First-principles data

Task: estimate the ωB97M-V/SMD//B3LYP-D4 with no outer waters result for the [Ce(C2O4)2(H2O)4]⁻ anion in water (dodecahedral, doublet, ligand bound by 4 carboxyl O; ligand, in any protonation state: oxalate).
Answer: minimum WBI of the Ce–O bonds to the ligand's carboxyl donor atoms 0.39, largest Wiberg bond index between Ce and a carboxyl O of the ligand 0.43, lowest Ce–OH2 Wiberg bond index 0.25 and max. WBI(Ce–OH2) 0.26